DFT results

RbCrSnS4 (Pm) by r²SCAN+rVV10, averaged at 300 K -> direction-averaged hole mass 1.28 m_0
RbAg3TeSe (C2/m) by r²SCAN+rVV10, averaged at 300 K -> direction-averaged hole mass 0.66 m_0
ZrSnO4 (Pmn21) by r²SCAN+rVV10, averaged at 300 K -> direction-averaged hole mass 1.80 m_0
Na2AgAs (Cmcm) by a calculation of effective masses (r²SCAN on HSE06's structure, without spin-orbit coupling) -> direction-averaged hole mass 0.71 m_0, m*_DOS,e 0.70 m_0, m*e along the lightest axis 0.13 m_0, largest principal value of the conduction-band effective mass tensor 1.00 m_0, vertical energy gap from the conduction band edge to the next band up 0.20 eV, density of states effective mass of holes mdh 0.73 m_0
CaGaSnH (P3m1) by r²SCAN+rVV10, averaged at 300 K -> direction-averaged hole mass 0.16 m_0
Sr2CdP2 (Pmmn) by r²SCAN, averaged at 300 K -> direction-averaged hole mass 0.35 m_0
Ca3SnS4 (Pm-3m) by a calculation of effective masses (r²SCAN on HSE06's structure, without spin-orbit coupling) -> direction-averaged hole mass 0.03 m_0, m*_DOS,e 0.69 m_0, m*e along the lightest axis 0.24 m_0, largest principal value of the conduction-band effective mass tensor 0.24 m_0, vertical energy gap from the conduction band edge to the next band up 0.00 eV, density of states effective mass of holes mdh 0.03 m_0
NaNbS3 (Pna21) by r²SCAN+rVV10, averaged at 300 K -> direction-averaged hole mass 1.03 m_0